According to LDA, MoWGe2Si2 (space group Amm2) (1 + 1 superlattice) has an average distance from Mo to its 10 nearest neighbors of 2.643 Å.